First-principles data

## the gas-phase reaction TiMe4 + H2O → TiMe3(OH) + CH4
CCSD(T)//PBE0-D3(BJ) results
remark: not checked against measurements; the barrier from the reactants' complex may be much higher
ΔH‡ (298 K), one step, relative to separated reactants: 7.6 kJ/mol

## ordinary Hf–O bond in the vicinity of the interface of amorphous HfO2 on amorphous In2O3, 2.0 Å into the amorphous HfO2 from interface 1, total charge 0, reaction: Hf-O + H2 → Hf-H + H-O
r²SCAN+rVV10 + transition-state theory with a kT/h prefactor results
remark: one path at one site in one model; may include a change elsewhere in the stack; not checked against measurements
base-10 logarithm of the zero-point-corrected forward rate in s⁻¹ at 125 °C: 3.3
base-10 logarithm of the zero-point-corrected forward rate in s⁻¹ at 400 °C: 7.5
zero-point-corrected log10 of the reverse reaction rate in s⁻¹ at 125 °C: 7.9
zero-point-corrected log10 of the reverse reaction rate in s⁻¹ at 400 °C: 10.2